With HSE06, we obtain for an O vacancy with added H and OH near the interface of SiO2 on the polar faces of 4H-SiC (in a-SiO$_2$ 0.9 Å from interface 1, the Si-face 4H-SiC(0001)/a-SiO$_2$ interface) (remark: one site in one model; one charge is only metastable; a lower structure may be missing; this method missed its lab check) a trap energy E$_T$ − E$_V$ for the 0/-1 transition, with E$_V$ of 4H-SiC of 3.62 eV, a trap energy E$_T$ − E$_V$ for the 0/-2 transition, with E$_V$ of 4H-SiC of 3.59 eV and a trap energy E$_T$ − E$_V$ for the -1/-2 transition, with E$_V$ of 4H-SiC of 3.55 eV.